DFT results

With rev-vdW-DF2 on r2SCAN+rVV10 geometries, we obtain for the reaction P-O + H2S → P-SH + H-O of one molecule with one P-O bond in borophosphosilicate glass with a 3:2:14 molar ratio of boron to phosphorus to silicon (model composition Si28B6P4O75) (for one 1.58 Å P–O bond chosen for a low-energy transition state, attacked P bonded to 4 O, leaving O bonded to 1 P and 1 Si with a bond angle of 131°) (remark: the same calculation in r2SCAN+rVV10 missed its lab check on reaction energies; the glass is a bond-switching model) a reaction energy relative to the gas-phase molecule and the pristine glass (negative = exothermic) of 0.15 eV.
With RPBE//r2SCAN+rVV10, we obtain for the etch step (*Ge)SiHF2 → *GeF + SiHF(g) (SiHF leaving) on H/Ge(111) at a coverage of one H on every top-layer Ge atom (lateral cell size: 1.25 nm²) (remark: r2SCAN+rVV10 missed its lab check on desorption) a reaction energy for infinitely separated products of 2.92 eV.
With RPBE//rev-vdW-DF2, we obtain for the loss of one H atom from adsorbed SiH2Cl to the Si/Ti-terminated Ti5Si3(0001) surface, leaving SiHCl* and H* (remark: not checked against measurements; the program warned about an electronic state) a reaction energy relative to isolated adsorbed species, without coadsorbate interactions of -0.76 eV.
With rev-vdW-DF2, we obtain for the bond-breaking step SiH3SiH2SiH2* → SiH3SiH2* + SiH2* on the Mo/Si-terminated (110) slab of tetragonal MoSi2 (remark: not checked against measurements; a bond is so stretched that an adsorbate may be little more than its pieces; an adsorbate has partly split) a reaction energy relative to isolated adsorbed species, without coadsorbate interactions of -0.18 eV.
With r2SCAN on r2SCAN+rVV10 geometries, we obtain for the reaction Si-O + HCl → Si-Cl + H-O of one molecule with one Si-O bond in vitreous MgSiO3 (for one 1.55 Å Si–O bond chosen for a low-energy transition state, attacked Si bonded to 4 O, leaving O bonded to 1 Si and 1 Mg with a bond angle of 151°) (remark: the same calculation in r2SCAN+rVV10 missed its lab check on reaction energies; a learned potential made the glass; other bonds change too; the search is unsure in glasses with a metal; the molecule falls apart with no barrier; the attacked bond doesn't fully break) a reaction energy relative to the gas-phase molecule and the pristine glass (negative = exothermic) of 0.64 eV.
With rev-vdW-DF2//r2SCAN+rVV10, we obtain for the reaction O-SiH2(NHtBu)* + OH → O-SiH(NHtBu)* + H2O (hydrogen abstraction by a radical; following O-H* + SiH2(NHtBu)2 → O-SiH2(NHtBu)* + tBuNH2; the grafted Si is bonded to one O of the surface) on (101) surface of α-cristobalite SiO2 with 4.9 Q³ silanols per nm² (computational cell spanning 1.63 nm^2) (remark: not checked against measurements) a final-state energy with the by-product desorbed, referenced to the isolated reactants of -1.44 eV, a net energy change for adsorption plus surface reaction, starting from separated reactants and excluding product desorption of -1.60 eV and an energy required to desorb the gaseous product of 0.16 eV.
Calculations on Si3H8_ad → SiH3SiH2_ad + SiH3_ad on NiSi(010) (Ni/Si-term., b < a < c) with optB88-vdW//rev-vdW-DF2 (remark: not checked against measurements; an adsorbate has partly split; a pose with a barely broken bond is lower) yield a reaction energy relative to isolated adsorbed species, without coadsorbate interactions of -0.84 eV.
Calculations on Si2H6* → SiH3SiH2* + H* on Ru(0001) already carrying 5.9 × 10¹⁴ Cl adatoms/cm² (periodic surface cell of 1.02 square nanometres) with r2SCAN+rVV10//rev-vdW-DF2 (remark: not checked against measurements; an adsorbate has partly split; it may split as it lands) yield a reaction energy relative to isolated adsorbed species, without coadsorbate interactions of -0.66 eV.